Simulation summary

Crystal & Case & Functional & Remark & ΔE$_B$(O 1s) referenced to the average line position inside the a-ZrO$_2$ layer without the defect [eV] \\
\hline
amorphous ZrO2 on amorphous Al2O3 & O atom (bonded to 2 Al at 1.73 to 1.76 Å with an angle of 115°; 3.3 Å from the defect's centre; 4.7 Å into the amorphous Al2O3 from the other interface) at an O vacancy (charge 0; 5.2 Å into the amorphous Al2O3 from the interface) in a stack & HSE06 ΔSCF & atoms' shifts narrowly missed their lab check; one small model of the interface; includes this model's interface dipole & 0.25 \\